| formula | space group | case | theory | remark | average electron effective mass [m_e] |
|---|---|---|---|---|---|
| TiWO5 | I4mm | - | DFT-LDA | doubtful | 0.34 |
| TaNbN2 | Imm2 | - | GGA-PBEsol | - | 0.46 |
| Ga₂SeS | P6̄m2 | - | PBE+D3(BJ) | - | 0.16 |
| NbS₂Cl₂ | C2/m | -3.6% uniaxial strain along [001], other dimensions held | PBE+D3(BJ) | doubtful | 0.88 |
| Ga2Al3Sb5 | Cm | - | GGA-PBE | - | 0.04 |
| Mg2ZrTiO6 | Amm2 | - | GGA-PBEsol | - | 0.52 |
| NaHTeO₄ | P2₁/c | on the lattice of NaHSeO4 | r²SCAN | - | 0.54 |
| TaSbO₅ | P2/m | +2.4% biaxial strain in the (001) plane | GGA-PBE | doubtful: the gap is so narrow that the bands may be inverted | 0.25 |
| TiSn₃S₃Se₅ | P3m1 | - | PBE+D3(BJ) | doubtful: the gap is so narrow that the bands may be inverted | 0.76 |
| Li₂PbSiO₄ | P3₁21 | - | GGA-PBEsol | - | 0.93 |
| LiBGeO₄ | I4̄ | -1.2% biaxial strain in the (001) plane | r2SCAN+D3(BJ) | - | 0.58 |
| alpha-germanium monoselenide | Pnma | -1.5% uniaxial strain along [001] | DFT-LDA | doubtful: the gap is so narrow that the bands may be inverted | 0.18 |
| Ti₂SnGeO₈ | Cmm2 | - | GGA-PBEsol | - | 1.40 |
| Ge₃Si₂ | R3m | -2.4% biaxial strain in the (0001) plane, other dimensions held | DFT-LDA | doubtful: the gap is so narrow that the bands may be inverted | 0.28 |
| HfZrGe₂O₈ | I4̄ | +0.8% biaxial strain in the (001) plane | revTPSS | - | 0.77 |
| Ge₆SeTe₅ | Cm | +2% biaxial strain in the (001) plane, other dimensions held | SCAN | - | 0.23 |